## Y2PtSi, film, in (001) orientation,, ~7 Å thick, indexed on the ordered crystal's axes, outermost Y replaced by Lu
TM results
E_vac − EF: 2.87 eV

## Hf4SnC2Bi in #187, neutral O interstitial defect, periodic cell with 32 atoms
HSE06 results
density of states N(E) averaged over approximately EF ± 0.4 eV: 0.301 states/eV per atom

## Sr2CuF6 in Cmce, neutral Sr vacancy, 36-atom cell
DD-r2SCANH results
remark: doubtful
theoretical widest DOS gap near the Fermi level EF: 5.708 eV
total magnetization of the cell: 2 Bohr magnetons

## IrCo2Ga in F-43m, (110) surface, 6.2 Å film
r2SCAN+rVV10 results
E_vac − EF: 4.94 eV

## PdNiSb in #216
r²SCAN results
density of states N(E) averaged over approximately EF ± 0.2 eV: 0.609 states/eV per atom
mean carrier speed at the Fermi energy: 7.107 10⁵ m/s

## Li2IrCl6 (lithium hexachloroiridate(IV)) in #148, freestanding sheet, 2L
r²SCAN results
density of states N(E) averaged over approximately EF ± 0.2 eV: 0.460 states/eV per atom
electron spin polarization in an energy window around EF: -86.87 %
largest on-site spin moment: 0.573 Bohr magnetons

## WCr, film, in (001) orientation,, slab thickness ca. 13 Å, Miller indices {110} in the underlying cubic lattice, V substitution at the outermost Cr positions
PBEsol results
theoretical VBM–CBM gap: 0.00 eV

## Ga5N3Se3 in #25
r²SCAN results
ΔEf: -0.48 eV/atom

## NbRuCo in #194
MACE-MPA-0 (machine-learned potential) results
frequency of the lowest Γ-point optical mode (negative values denote imaginary frequencies): 127.7 cm⁻¹

## Rb3KAg2P2 in #6, neutral K on the Rb site (site 1 of 3), 32-atom host supercell, chemical potentials taken from the elemental phases
BLYP results
remark: doubtful: it includes the strain energy of another functional's geometry
defect formation energy: -0.18 eV

## Y4C5 in #55, substitutional Si impurity at the C site (site 3 of 3), 1 out of 20
r²SCAN results
ΔE_sub: 1.81 eV

## HfZr2Ru9C3 in #164
PBEsol results
ΔEf: -0.37 eV/atom

## Rh2O3(II)-type aluminum(III) oxide, substitutional Zn impurity at the Al site, 1 out of 16
r2SCAN+rVV10 results
remark: doubtful: the cell isn't fully relaxed
ΔE_sub: 6.13 eV

## CuZrP2(100) surface in #129, film thickness 7.1 Å
HSE06 results
remark: doubtful: it includes the strain energy of another functional's geometry
γ_surf: 1.50 J m⁻²

## In4Al3P4As3 in #1, neutral P on the Al site (next to 4 P), 28-atom host supercell, chemical potentials taken from the elemental phases
MACE-MPA-0 (machine-learned potential) results
defect formation energy: 2.46 eV

## 6H-carborundum in #186, substitutional Mg impurity at the Si site (site 3 of 3), 1 out of 24
SCAN+rVV10 results
total magnetization of the cell: 2 Bohr magnetons
largest on-site spin moment: 0.293 Bohr magnetons